[r2SCAN+U] Ba5V5O14 (space group P-3m1): density = 5.53 g/cc, energy above the lowest-energy combination of other phases = 3 meV/atom
[r2SCAN] Ti₂NF₂ (space group #164): density = 4.36 g/cc, energy above the lowest-energy combination of other phases = 54 meV/atom, cohesive energy per atom = 5.90 eV atom⁻¹, density of states at the Fermi level = 0.26 per eV per atom
[r2SCAN+rVV10] CaSiTeO₆ (space group #149): density = 4.60 g/cc, energy above the lowest-energy combination of other phases = -4 meV/atom, cohesive energy per atom = 5.33 eV atom⁻¹
[r2SCAN] Mg₃S₂O₁₂Se (space group #62): density = 3.21 g/cc, energy above the lowest-energy combination of other phases = 10 meV/atom, cohesive energy per atom = 4.57 eV atom⁻¹